Simulation summary

Compound, System, Theory, Remark, X-ray absorption onset E_onset at the O K edge (0.25 Mb criterion) [eV], O K-edge XAS centroid (528–548 eV) [eV], 1st peak energy in O K-XANES (of 3 peaks) [eV], O K-edge XAS peak position (peak 2 of 3) [eV], Energy of the 3rd of 3 absorption maxima at the oxygen K edge [eV]
amorphous InGaZnO4, "O atom (neighbours Ga at 1.86 Å (which has 4 O), Zn at 1.97 Å (3 O), In at 2.06 Å (5 O); 2.23 Å from the defect) at an O vacancy (charge 0; the missing O was bonded to 2 Ga and 1 Zn; nearest metals In at 2.1 Å, Zn at 2.1 Å, Ga at 2.2 Å, Ga at 2.9 Å and In at 3.2 Å), spectrum broadened by 1 eV, photon energies calibrated using the experimental ZnO peak", r²SCAN with half a core hole, such values missed their lab check; a learned potential made the glass, 531.50, 538.34, 533.7, 536.7, 545.9